H3O⁺-assisted cleavage of the Hf–N bond in Hf(OH)3-NHHf(OH)3 (a model cluster for the oxidized hafnium nitride surface) by HF in water, 3 further explicit waters, etchant at 1 mol/L, its parts already together, a path on which the metal first binds the new group
functional: ωB97M-V/SMD//B3LYP-D4
remark: this method missed its lab check; includes the metal's uptake of water; the metal may hold too few waters; forms with a further bridge, which can be much lower, were left out
electronic energy of the reactant complex relative to the separated reactants: -286.8 kJ/mol
electronic energy of the first transition state relative to the separated reactants (Hf-F forms): -258.7 kJ/mol
electronic energy of the intermediate relative to the separated reactants (with the bond whole and a new group other than water on the metal): -339.1 kJ/mol
electronic energy of the product complex relative to the separated reactants: -394.4 kJ/mol